Within r2SCAN (on a learned potential's structures, which DFT didn't relax again where its forces were small, with any size correction from that potential's own relaxations), tricalcium uranate (space group R-3) is found to have a copper interstitial migration energy along the most favorable pathway of 0.766 eV.